DFT results

Q: What does BEEF-vdW give for Bi2CuK4Cs (space group R-3m)?
A: The volume is 42 Å³/atom.

Task: estimate the HSE result for a Ga dopant on a Hg site (site 2 of 2) in Hg2Cd4Se5Te (space group P3m1) (1 in every 6 substituted).
Answer: theoretical gap between filled and empty levels 0.000 eV

Q: What does HSE give for Cd12GdLa3 (space group P-6m2) (remark: doubtful: it includes the strain energy of another functional's geometry)?
A: The formation energy is -0.3 eV/atom.

Task: estimate the HSE result for the (11-20) surface plane of In2Sc2S (space group R-3m) (film thickness 8.7 Å) (remark: doubtful: it includes the strain energy of another functional's geometry).
Answer: surface energy 0.9 J/m2

Q: What does r2SCAN+rVV10 give for a Pd dopant on a Ni site in Cu3NiPt (space group C2) (1 in every 7 substituted)?
A: The density of states within about 0.4 eV of the Fermi level is 0.832 states/eV per atom.

Task: estimate the GGA-PBEsol result for the (110) surface of TiMo2 (space group I4/mmm) (6.6 Å film).
Answer: surface energy 2.8 J/m2

Q: What does HISS give for Mo3Ta2 (space group P4/mmm)?
A: The density of states within about 0.4 eV of the Fermi level is 0.518 states/eV per atom.

Q: What does HSE give for the (001) surface plane of ZnIr6Ti5 (space group Immm) (film thickness 6.2 Å)?
A: The density of states within about 0.2 eV of the Fermi level is 0.710 states/eV per atom.

Task: estimate the DFT-LDA result for La2AsTe (space group Pmmn).
Answer: density of states within about 0.4 eV of the Fermi level 0.481 states/eV per atom

Q: What does PET-OMat-S (machine-learned potential) give for a Ga dopant on a Ge site in HgEuGeSe4 (space group Ama2) (1 in every 4 substituted)?
A: The substitution energy is -0.7 eV.

Task: estimate the GGA-PBEsol result for the (100) surface of YFeB (space group P4/nmm) (5.3 Å film).
Answer: net magnetic moment 0.0 μB/atom

Q: What does HSE give for the (100) surface of La4In2O (space group I4/mmm) (4.9 Å film) (remark: doubtful: it includes the strain energy of another functional's geometry)?
A: The surface energy is 0.8 J/m2.

Task: estimate the PBEsol+DMFT result for the (10-10) surface plane of rubidium iron molybdate (space group P-3) (film thickness 14.8 Å) (remark: not the ground state).
Answer: largest lasting moment of a d shell in the paramagnet 4.637 μB and largest instantaneous moment of a d shell 4.675 μB

Task: estimate the DFT-LDA result for the neutral P vacancy (site 1 of 5) in ordered In0.375Ga0.625P0.625As0.375 (space group Pmm2) (supercell size: 32 atoms, reference: pure elements) (remark: doubtful: it includes the strain energy of another functional's geometry).
Answer: formation energy 2.8 eV

Q: What does PET-OMat-S (machine-learned potential) give for the neutral In vacancy (8-fold site) in In5Ru4La9 (space group I4/mmm) (supercell size: 36 atoms, reference: pure elements)?
A: The formation energy is 1.7 eV.

Task: estimate the r²SCAN result for neutral antisite Mo on the Ti sublattice (site 3 of 3) in Zn4MoTi5 (space group P4/mmm) (supercell size: 40 atoms, reference: pure elements).
Answer: formation energy 0.4 eV